Computed values

We ran PET-MAD-S 1.6 (machine-learned potential) on CsAgF3 perovskite (#140) (remark: doubtful) and found that its ΔH_f is -2.1 eV atom⁻¹.
We ran DFT (PBEsol) on an As(S) center in spinel CdAl2S4 (12.5% As) (remark: doubtful) and found that its net μ_spin per cell is 0.350 μB and its largest single-site spin moment (m_max) is 0.094 μB.